First-principles data

O vacancy with added H near the interface of SiO2 on the polar faces of 4H-SiC (model 3), 0.8 Å deep in amorphous SiO2 measured from interface 1, SiO2 on the (0001) Si face of 4H-SiC | r2SCAN meta-GGA (remark: one site in one model; shallow levels aren't counted; its depth differs with its charge) | favoured charge state with the Fermi energy at the 4H-SiC VBM: 1 e | q at EF = E_CBM (4H-SiC): -1 e